L12 PdNi₃(111) surface in Pm3̄m, d_slab = 4.2 Å by WC → work function φ 5.10 eV
TaGe₂, thin (0001)-oriented layer, thickness: approx. 11 Å by DFT-PBEsol → work function φ 4.40 eV